Computed values

crystal & symmetry & case & functional & atomic volume [Å³ per atom] \\
\hline
Sn₃S₂Se₄ & P3̄m1 & +4.5% biaxial strain in the (0001) plane & r²SCAN+D3(BJ) & 26.2 \\